Simulation summary

crystal  case  functional  remark  result
the aqueous equilibrium [Al(H2O)6]³⁺ + C6H4O2²⁻ ⇌ [Al(C6H4O2)(H2O)4]⁺ + 2 H2O  ligand, in any protonation state: catecholate  ωB97M-V/SMD//B3LYP-D4 with no outer waters  this method missed its lab check; the method's mean absolute error on like measurements is 8.1 log units  log10 of the binding constant at 25 °C 41.8; standard Gibbs energy of reaction at 25 °C -238.7 kJ/mol
C7H5O2⁻ binding to [Al(H2O)6]³⁺ in water (giving [Al(C7H5O2)(H2O)5]²⁺ + H2O)  ligand, in any protonation state: benzoate  r2SCAN-D4/SMD//B3LYP-D4 with 12 explicit outer waters  the same calculation in ωB97M-V/SMD missed its lab check; the method's mean absolute error on like measurements is 1.9 log units  log10 of the binding constant at 25 °C 3.2
solution-phase equilibrium CH2N5⁻ + [Mn(H2O)6]²⁺ ⇌ [Mn(CH2N5)(H2O)5]⁺ + H2O (solvent: water)  ligand, in any protonation state: 5-aminotetrazolate  PBE0-D3(BJ)/SMD//B3LYP-D4 with 12 explicit outer waters  the same calculation in ωB97M-V/SMD missed its lab check; the method's mean absolute error on like measurements is 2.2 log units  log10 of the binding constant at 25 °C 3.1
C2H2N3⁻ binding to [Co(H2O)6]³⁺ in water (giving [Co(C2H3N3)(OH)(H2O)4]²⁺ + H2O)  ligand, in any protonation state: 1,2,4-triazole  DLPNO-CCSD(T)/CBS//B3LYP-D4 plus ωB97M-V/SMD solvation with no outer waters  the same calculation in ωB97M-V/SMD missed its lab check; the method's mean absolute error on like measurements is 9.5 log units  log10 of the binding constant at 25 °C 29.1
replacement of H2O in [SbF5(H2O)] by F⁻ to form [SbF6]⁻ in aqueous solution  -  ωB97M-V/C-PCM//B3LYP-D4 with no outer waters  the same calculation in ωB97M-V/SMD missed its lab check  log10 of the binding constant at 25 °C 31.7
reaction [RuF5(H2O)]²⁻ + F⁻ ⇌ [RuF6]³⁻ + H2O in aqueous solution  -  LC-ωPBE-D3(BJ)/SMD//B3LYP-D4 with no outer waters  the same calculation in ωB97M-V/SMD missed its lab check; the method's mean absolute error on like measurements is 8.8 log units  log10 of the binding constant at 25 °C 4.1
the aqueous equilibrium [Sc(H2O)7]³⁺ + C4H4O6²⁻ ⇌ [Sc(C4H4O6)(H2O)4]⁺ + 3 H2O  ligand, in any protonation state: L-tartrate  ωB97M-V/C-PCM//B3LYP-D4 with no outer waters  the same calculation in ωB97M-V/SMD missed its lab check  log10 of the binding constant at 25 °C 30.0
solution-phase equilibrium CH2N5⁻ + [Cu(H2O)6]²⁺ ⇌ [Cu(CH2N5)(H2O)5]⁺ + H2O (solvent: water)  ligand, in any protonation state: 5-aminotetrazolate  ωB97M-V/SMD//B3LYP-D4 with no outer waters  this method missed its lab check; the method's mean absolute error on like measurements is 8.1 log units  log10 of the binding constant at 25 °C 8.6; standard Gibbs energy of reaction at 25 °C -49.1 kJ/mol